Simulation summary

When the (110) surface of Ba2Ca3Ag2 [C2/m] (4.2 Å film) is calculated with rev-vdW-DF2 (remark: doubtful: it includes the strain energy of another functional's geometry), the surface energy is 0.56 J/m2.
When a tetragonal Na2CdTiO4(100) slab [I-4] (slab thickness = 10.2 Å) is calculated with LDA (remark: doubtful: it includes the strain energy of another functional's geometry), the surface energy is 1.01 J/m2.
We ran r²SCAN on an orthorhombic MgAg2TeSe4(110) slab [Imma] (slab thickness = 11.1 Å) (remark: doubtful: it includes the strain energy of another functional's geometry) and found that its surface energy is 0.28 J/m2.
When an A-type La2O3(10-11) slab (slab thickness = 8.9 Å) is calculated with PBEsol, the surface energy is 1.15 J/m2.
We ran HSE06 on the (010) surface of BaScCuSe3 [P21/m] (6.0 Å film) and found that its surface energy is 0.66 J/m2.
When an orthorhombic ZrCoGe(010) slab [Pnma] (slab thickness = 7.8 Å) is calculated with HSE06 (remark: doubtful: it includes the strain energy of another functional's geometry), the surface energy is 2.36 J/m2.
We ran PBEsol on the (100) surface of Co5NiAl6 [P2/m] (6.0 Å film) and found that its surface energy is 2.29 J/m2.
We ran HISS on an orthorhombic Rb2Ni3S4(110) slab [Fmmm] (slab thickness = 10.0 Å) (remark: doubtful: it includes the strain energy of another functional's geometry) and found that its surface energy is 1.15 J/m2.
When a chalcopyrite ZnSnN2(110) slab (slab thickness = 10.0 Å) is calculated with r²SCAN, the surface energy is 1.69 J/m2.
We ran PBEsol on a tetragonal LaIrRhSnP(100) slab [P4/nmm] (slab thickness = 8.2 Å) and found that its surface energy is 1.17 J/m2.
When an orthorhombic Ca3RhCu(001) slab [Pmmn] (slab thickness = 19.4 Å) is calculated with r²SCAN, the surface energy is 0.66 J/m2.
When a hexagonal CeBr3(10-10) slab [P63/m] (slab thickness = 13.8 Å) is calculated with PBEsol, the surface energy is 0.09 J/m2.
When a tetragonal PtAg(110) slab [P4/nmm] (slab thickness = 3.9 Å) is calculated with HSE06 (remark: doubtful: it includes the strain energy of another functional's geometry), the surface energy is 1.49 J/m2.
When an orthorhombic In2Se(001) slab [Cmcm] (slab thickness = 15.0 Å) is calculated with r²SCAN, the surface energy is 0.20 J/m2.
When a monoclinic Au4Ag3In2(001) slab [C2/m] (slab thickness = 8.4 Å) is calculated with PBEsol, the surface energy is 1.12 J/m2.
When the (11-20) surface of V2CGe [P63/mmc] (7.4 Å film) is calculated with HSE06 (remark: doubtful: it includes the strain energy of another functional's geometry), the surface energy is 2.61 J/m2.
When a triclinic AuAsTe(001) slab [P-1] (slab thickness = 12.1 Å) is calculated with HSE06 (remark: doubtful: it includes the strain energy of another functional's geometry), the surface energy is 0.17 J/m2.
When a rhombohedral TiNbMo4Ru2(10-10) slab [R-3m] (slab thickness = 5.1 Å) is calculated with r²SCAN, the surface energy is 2.44 J/m2.
We ran PET-OMat-S (machine-learned potential) on a θ-Al2Cu(101) slab [I4/mcm] (slab thickness = 7.5 Å) and found that its surface energy is 1.06 J/m2.
When the (100) surface of YWN3 [Ama2] (5.6 Å film) is calculated with r2SCAN+SOC (remark: doubtful: it includes the strain energy of another functional's geometry), the surface energy is 1.58 J/m2.
When a hexagonal Hf2S(11-20) slab [P63/mmc] (slab thickness = 10.0 Å) is calculated with r²SCAN, the surface energy is 1.96 J/m2.
We ran MACE-MPA-0 (machine-learned potential) on a trigonal TaNbW4(11-20) slab [P-3m1] (slab thickness = 4.5 Å) and found that its surface energy is 2.83 J/m2.
We ran SG4 on a tetragonal Y3CuZn2(101) slab [P4/mmm] (slab thickness = 13.2 Å) (remark: doubtful: it includes the strain energy of another functional's geometry) and found that its surface energy is 1.45 J/m2.
We ran r2SCAN+SOC on the (110) surface of Ca3AgIn2 [P4/mmm] (13.1 Å film) (remark: doubtful: it includes the strain energy of another functional's geometry) and found that its surface energy is 0.66 J/m2.
When a tetragonal W2RuNi(100) slab [I4/mmm] (slab thickness = 3.8 Å) is calculated with MS1 (remark: doubtful: it includes the strain energy of another functional's geometry), the surface energy is 3.21 J/m2.
We ran PBEsol on a tetragonal TaV2Mn3(110) slab [P4/mmm] (slab thickness = 8.2 Å) (remark: doubtful) and found that its surface energy is 3.20 J/m2.
We ran HSE06 on the (110) surface of La2Ni [C2/m] (14.0 Å film) (remark: doubtful: it includes the strain energy of another functional's geometry) and found that its surface energy is 0.79 J/m2.
We ran HISS+SOC on a rhombohedral RbBS2(10-11) slab [R-3c] (slab thickness = 11.2 Å) (remark: doubtful: it includes the strain energy of another functional's geometry) and found that its surface energy is 0.15 J/m2.
When the (11-20) surface of SrMgAu2Ge2 [P-3m1] (6.6 Å film) is calculated with TM (remark: doubtful: it includes the strain energy of another functional's geometry), the surface energy is 1.04 J/m2.
We ran LDA on a hexagonal ZnWN2(11-20) slab [P63/mmc] (slab thickness = 5.8 Å) (remark: doubtful: it includes the strain energy of another functional's geometry) and found that its surface energy is 3.29 J/m2.
We ran r²SCAN on a monoclinic CaV2O6(001) slab [C2/c] (slab thickness = 11.1 Å) and found that its surface energy is 0.63 J/m2.
We ran PBEsol on the (100) surface of YRh2B2C [I4/mmm] (3.7 Å film) and found that its surface energy is 2.10 J/m2.